DFT results

Cu3SbS4 (P-43m) was studied in DFT-PBEsol, where its compression modulus equals 82 GPa.
Ge6S2SeTe3 (C2/m) was studied in DFT-PBEsol, where its compression modulus equals 62 GPa.